Computed values

Formula & Space group & Theory & Calculated minimum direct band gap [eV] \\
\hline
cubic Bi1 O6 Pb2 Ta1 & Fm-3m & HSE06@PBE & 1.683 \\